{"compound": "bare rutile GeO2(110)", "system": "etch step *OH + *OH → *O + H2O(g) (H2O forming from OH and a neighbouring OH; once the site has reacted with 2 HF), 1.07 nm² cell", "method": "RPBE//r²SCAN+rVV10", "remark": "not checked against measurements; other bonds change too; sensitive to the slab's thickness; the initial surface may have a lower form", "reaction energy (to the separated products, at the best site found) [eV]": 1.06}
{"compound": "In-Zn-O in the amorphous phase (In:Zn at. ratio 1:1)", "system": "Zn atom (bonded to 4 O; 3.05 Å from the defect) at an O vacancy holding one H (charge +1; as H on metal; the missing O was bonded to 2 In and 2 Zn; nearest metals Zn at 1.9 Å, In at 2.1 Å, In at 2.2 Å, Zn at 2.3 Å and Zn at 3.0 Å)", "method": "LAK on r²SCAN geometries", "remark": "such values missed their lab check; a learned potential made the glass", "⁶⁷Zn quadrupole coupling C_Q (eQV_zz/h) [MHz]": 28.4}
{"compound": "GaN(10-10) with all outermost Ga and N atoms singly capped by F and H respectively", "system": "etch step *GaF + HF(g) → *GaF-F + H (on 1 N) (HF splitting its H-F bond), 0.99 nm² slab model", "method": "r²SCAN+rVV10", "remark": "the saddle covers only a later part of the step; charges from the smooth valence density", "net atomic charge of the reacting N in the TS from Bader analysis [e]": -1.65, "net atomic charge of the reacting Ga in the TS from Bader analysis [e]": 1.81, "net atomic charge of the reacting F in the TS from Bader analysis [e]": -0.73, "net atomic charge of the reacting H in the TS from Bader analysis [e]": 0.62}
{"compound": "hexagonal aluminum nitride (AlN)", "space_group": "No. 186", "system": "substitutional S on the N site at a mixed-type threading dislocation with b = a + c, b = (1/3)⟨11-23⟩, u = [0001], gliding on (1-100), lowest-energy core of those found, linear defect density 1/(10.0 Å)", "method": "HSE06 on r²SCAN geometries", "remark": "the same calculation in r2SCAN missed its lab check in Si; the core shifts or is rebuilt, so it depends on the defects' spacing; may not be converged with the cell's size", "binding energy to the dislocation (positive = attractive) at a Fermi level 1.35 eV above the VBM [eV]": 2.18, "binding energy to the dislocation (positive = attractive) at a Fermi level 4.15 eV above the VBM [eV]": 4.60}